DFT results

Within GGA-PBEsol, AgAl₃In₂Se₈ (silver aluminum indium selenide) (P-4) is found to have an onset of the high-absorption region (α ≥ 10/μm) of 2.423 eV, a power reflection coefficient at 589 nm of 26.95 %, a RI at 589 nm of 3.142, an imaginary part of the refractive index at 589 nm of 0.222, a RI at 193 nm of 1.881 and an imaginary part of the refractive index at 193 nm of 2.283.

Within SevenNet-0 (machine-learned potential), GaB₂NP₂ (P3m1) (in the GaB₂NAs₂ lattice) is found to have a K_0 of 55 GPa.

Within r2SCAN+rVV10, CaAt₂ (P-3m1) is found to have a theoretical lowest direct bandgap of 3.519 eV.

Within GGA-PBEsol, CsNa2SbSe4 (I-42m) (-0.8% uniaxial strain along [100]) is found to have a hole effective mass (harmonic mean over directions) of 1.921 mₑ, an E(ε) − E(0) of 0.204 meV per atom and a uniaxial stress (+ tensile, − compressive) of -0.219 GPa.